r²SCAN gives CaBi2O4 in C2/c a G-modulus of 21.1 GPa, a modulus of elasticity of 51.7 GPa, a ν of 0.23, a density ρ of 7.01 g/cm3, a B of 29.9 GPa and a universal anisotropy index (5G_V/G$_{R}$ + K$_{V}$/K$_{R}$ − 6) of 0.91.
r²SCAN gives Ce1 Ni3 in P6$_{3}$/mmc a magnetization of 0.017 T and a spin polarisation at the Fermi level of 22 %.
r2SCAN shifted to the HSE06 gap gives Li2 O13 Ti6 in C2/m a n$_{∞}$ of 2.08, a high-frequency relative permittivity of 4.32, an index of refraction n for 589 nm light of 2.14, a birefringence in the long-wavelength limit of 0.094, a birefringence (λ = 589 nm) of 0.100 and an Abbe coefficient of 23.
r²SCAN gives Fe4Pt5Zn in P4/mmm a DOS at the Fermi level (SOC included) of 0.54 per eV per atom and a cohesion energy calculated with SO coupling of 4.94 eV per atom.
r2SCAN+rVV10 gives Cl8 Cs3 Li1 Mg2 in P$\bar{3}$m1 a mean Bader charge on cesium atoms of 0.87 e, a mean Bader charge on lithium atoms of 0.92 e, a mean Bader charge on magnesium atoms of 1.72 e and a mean Bader charge on chlorine atoms of -0.87 e.
r²SCAN gives Li2Y2NpS6 in C2/m a hole mass along the a-axis of 7.5 m₀, a hole mass along the b-axis of 17 m₀ and a hole effective mass perpendicular to the ab plane of 27 m₀.
r2SCAN+U predicts that Cs2TlFeO4 in I-4 has a T$_{N}$ of 46 K, a mean-field critical temperature of 68 K, a T$_{CW}$ of -124 K, a width of the magnon spectrum of 9.9 meV, a spin-wave velocity along the fastest direction of 6.2 km s⁻¹ and a lowest magnon velocity of 3.0 km s⁻¹.
r²SCAN predicts that V2NiPt3 in Pmm2 has an electric field gradient V$_{zz}$ at Ni of 1.28 ×10²¹ V/m², a η$_{Q}$(Ni) of 0.77, an unsigned quadrupole coupling constant (QCC) of Ni of 5.03 MHz and a frequency of the uppermost Ni NQR line of 2.75 MHz.
r²SCAN predicts that Ir2 S2 Sc7 in Imm2 has a bare Drude plasma energy of 1.37 eV, a smallest principal Drude plasma energy ħω_p of 0.79 eV, a lowest plasmon excitation energy of 10.65 eV, a solar energy absorption of an opaque layer of 51 %, a visible transmittance T$_{vis}$ at a film thickness of 10 nm of 40 % and a width of the hyperbolic region of 0.00 eV.
r2SCAN shifted to the HSE06 gap gives Be2 F6 Mg1 in C2/c an absorption threshold for vertical transitions at α = 1 μm⁻¹ of 10.59 eV, a calculated onset energy in excess of the band gap E$_{g}$ of 0.26 eV, an absorption threshold for vertical transitions at α = 10 μm⁻¹ of 11.18 eV, a direct optical absorption coefficient α at λ = 589 nm of 0.00 per μm and a theoretical maximum power conversion efficiency of a 0.5 μm thick solar cell from direct absorption of 0.0 %.
r2SCAN+rVV10 gives As1 Au1 La4 Se2 in P2/m a reflectance at 450 nm of 24 %, a reflectance at 550 nm of 20 %, a reflectance at 633 nm of 20 % and a reflectance at 650 nm of 24 %.
r2SCAN+rVV10 predicts that C$_{12}$H$_{9}$Cl$_{2}$N$_{5}$OZn$_{2}$ in C2/c has an elastic stiffness C46 of -0.9 GPa.
r2SCAN+rVV10 gives Ge1 O1 Rb2 Se2 in P$\bar{1}$ a Ge–O nearest-neighbor distance of 1.84 Å, a Ge–Se nearest-neighbor distance of 2.29 Å and a Rb–O nearest-neighbor distance of 2.76 Å.
r2SCAN+rVV10 gives Ge1 Mn1 Na2 Se4 in I$\bar{4}$ an electron density-of-states effective mass of 1.6 m₀, a N$_{C}$ (300 K) of 5.2e+19 cm^-3, a separation between the lowest conduction band and the next one of the same spin of 0.35 eV, a hole effective mass of 3.9 m₀, a density-of-states mass m$_{d}$* for holes of 4.7 m₀ and a 300 K effective density of valence-band states N$_{V}$ of 2.6e+20 cm^-3.
r²SCAN gives Au3 In4 Sr1 in P4/mmm an unsigned quadrupole coupling constant (QCC) of In of 41.0 MHz and a frequency of the uppermost In NQR line of 6.56 MHz.
r2SCAN+rVV10 gives C$_{10}$H$_{6}$AgNO$_{2}$ in C2/c a rate of change of the band gap with pressure of -78.2 meV/GPa, a calculated derivative of the band gap with respect to ln V of 1.36 eV, a calculated a$_{V}$ (lowest direct gap) of 1.52 eV and a B of 17.3 GPa.
r²SCAN predicts that La2Rh4Ga3Ge in P-4m2 has a (ρλ)_max (worst transport axis) of 36.4 ×10⁻¹⁶ Ω m².
r²SCAN gives As1 O4 Pd1 in Pnc2 a mean Bader charge on palladium atoms of 1.38 e, a mean Bader charge on arsenic atoms of 2.84 e and a mean Bader charge on oxygen atoms of -1.06 e.
r²SCAN gives YScAu2Si2 in P3m1 a mean Bader charge on yttrium atoms of 1.76 e, a mean Bader charge on scandium atoms of 1.64 e, a mean Bader charge on gold atoms of -1.46 e and a mean Bader charge on silicon atoms of -0.24 e.
r²SCAN gives Ti$_{2}$ZnN MAX phase an unsigned quadrupole coupling constant (QCC) of Zn of 28.7 MHz, a frequency of the uppermost Zn NQR line of 8.62 MHz, an electric field gradient V$_{zz}$ at N of -0.08 ×10²¹ V/m², a η$_{Q}$(N) of 0.00, an unsigned quadrupole coupling constant (QCC) of N of 0.039 MHz and a frequency of the uppermost N NQR line of 0.029 MHz.
r²SCAN predicts that CaYNi in Cmcm has a 4d orbital population per Y atom (occupied states) of 2.2, an Y 4d-band center vs. E$_{F}$ (occupied states) of -1.83 eV, a 3d orbital population per Ni atom (occupied states) of 8.9 and a Ni 3d-band center vs. E$_{F}$ (occupied states) of -1.90 eV.
r²SCAN predicts that TiTaMoIr in F-43m has an atomic volume of 15.7 Å³/atom.
r²SCAN predicts that H6 Na2 Si1 in Fm$\bar{3}$m has an electron effective mass m* of 0.40 m₀.
r²SCAN predicts that Cu1 In1 Y1 in Pmma has an ε″ (interband, 0.5 eV) of 69, an ε″ (interband, 0.75 eV) of 55, an ε″ (interband, 1 eV) of 34, an ε″ (interband, 1.25 eV) of 23, an ε″ (interband, 1.5 eV) of 24 and an ε″ (interband, 2 eV) of 18.